First-principles data

Ce₃Cu₃Sb₄ [I4̄3d], temp. 300 K by DFT (r2SCAN) → force from third-order IFCs as % of that from second-order IFCs at classical thermal displacements 17, percent of heat-carrying phonon scattering due to four-phonon processes 6, coherence contribution to lattice thermal conductivity in percent 10